Computed values

SevenNet-l3i5 (machine-learned potential) predicts that BaTiAs2 in P6_3/mmc, #194 has a formation energy per atom of -0.92 eV per atom.